{"formula": "amorphous SiO2 with 4.1 OH per nm²", "case": "reaction (O)2SiH(NMe2)* + H2O → (O)2SiH(OH)* + HNMe2 (co-reactant's ligand exchange; following O-H* + SiH(NMe2)3 → O-SiH(NMe2)2* + HNMe2 and then O-H* + O-SiH(NMe2)2* → (O)2SiH(NMe2)* + HNMe2; the grafted Si is bonded to two O of the surface), 1.45 nm² cell", "xc": "HSE06-D3(BJ)//r2SCAN+rVV10 with a CCSD(T) cluster correction", "remark": "r2SCAN+rVV10 missed its lab check on barriers; one patch of a glass that a learned potential made", "barrier height ΔE‡ referenced to the adsorbed reactant state [eV]": 0.85, "transition-state energy relative to the separated reactants [eV]": 0.33, "E(TS) − E(adsorbed products) [eV]": 1.30, "maximum rise in energy from any state to a later one on the full reaction and desorption profile [eV]": 0.85}
{"formula": "Si(110), with one H on each top Si atom", "case": "etch step (*Si)SiF3 + HF(g) + NH3(g) → *SiH + NH3(g) + SiF4(g) (HF breaking the last Si-Si back bond, with NH3 as the proton's relay; once the site has reacted with 2 HF), 1.25 nm² cell", "xc": "HSE06-D3(BJ)//r2SCAN+rVV10 with a ωB97M-V cluster correction", "remark": "r2SCAN+rVV10 missed its lab check on barriers", "ΔE‡ relative to the adsorbed reactants [eV]": 0.51}
{"formula": "(110) surface of ZnF₂ with one extra ZnF₂ unit", "case": "ligand transfer F* + BCl3 → Cl* + BFCl2, which hands Cl to the added Zn atom (originally bonded to 5 F), surface unit cell of 1.65 nm²", "xc": "RPBE//r2SCAN+rVV10", "remark": "r2SCAN+rVV10 missed its lab check on barriers", "intrinsic barrier from the adsorbed state [eV]": -0.14, "transition-state energy relative to the separated reactants [eV]": -0.55, "reverse reaction barrier with the products still adsorbed [eV]": 0.32}
{"formula": "bare (110) facet of InAs", "case": "etch step (*AsH)(*Cl)InCl2 → the surface without it + InCl3(g) (InCl3 leaving; once the site has reacted with 3 HCl), surface unit cell of 1.57 nm²", "xc": "RPBE//r2SCAN+rVV10", "remark": "not checked against measurements; it's only for a move to another site; the saddle may be that of another motion", "forward activation energy [eV]": 0.61, "reverse reaction barrier with the products still adsorbed [eV]": 0.61, "effective activation energy Ea,eff (largest uphill climb from any state to a later one, desorption included) [eV]": 0.65}
{"formula": "(111)-oriented germanium in which every top surface atom carries one H atom", "case": "etch step (*Ge)Ge(OH)3 + HCl(g) → *GeH + GeCl(OH)3(g) (HCl breaking the last Ge-Ge back bond), 1.25 nm² supercell", "xc": "r2SCAN+rVV10", "remark": "this method missed its lab check on barriers", "ΔE‡ relative to the adsorbed reactants [eV]": 1.51, "transition-state energy relative to the separated reactants [eV]": 1.05, "E(TS) − E(adsorbed products) [eV]": 1.33}
{"formula": "hydroxylated α-Al₂O₃(0001), with 15.3 bridging OH per nm²", "case": "reaction O-SiH(NMe2)2* + H2O → O-SiH(NMe2)(OH)* + HNMe2 (co-reactant's ligand exchange; following O-H* + SiH(NMe2)3 → O-SiH(NMe2)2* + HNMe2; the grafted Si is bonded to one O of the surface), 1.37 nm² surface cell", "xc": "HSE06-D3(BJ)//r2SCAN+rVV10", "remark": "r2SCAN+rVV10 missed its lab check on barriers; a higher saddle may lie on the way", "barrier height ΔE‡ referenced to the adsorbed reactant state [eV]": 2.01, "transition-state energy relative to the separated reactants [eV]": 1.35, "E(TS) − E(adsorbed products) [eV]": 2.65}
{"formula": "wurtzite-phase ZnO(0001) ALD starting surface with 5.6 bridging hydroxyls (OH) per nm²", "case": "reaction O-H* + O-InMe2* → (O)2InMe* + CH4 (later ligand exchange; following O-H* + InMe3 → O-InMe2* + CH4; the grafted In is bonded to one O and one OH of the surface), surface cell area 1.08 nm²", "xc": "rev-vdW-DF2//r2SCAN+rVV10", "remark": "r2SCAN+rVV10 missed its lab check on barriers; may be largely strain; the polar slab has an unscreened field", "activation barrier from an intermediate [eV]": 0.98, "reverse activation energy from an intermediate [eV]": 0.76}
{"formula": "InP(001)-(2×2), H-covered", "case": "reaction Zn(CH3)2(g) + H* → ZnCH3* + CH4(g) (exchange with a surface group; the molecule's C atom bonds to the surface group's H atom, and the rest of the molecule stays on the surface) at a surface P atom, dimers with one H each, 1.39 nm² simulation cell", "xc": "HSE06-D3(BJ)//r2SCAN+rVV10", "remark": "not checked against measurements", "forward reaction barrier from the adsorbed state [eV]": 0.99, "transition-state energy relative to the separated reactants [eV]": 0.28, "reverse activation barrier measured from the adsorbed final state [eV]": 1.71, "maximum uphill energy along the full pathway through desorption, from any state to any later one [eV]": 0.99}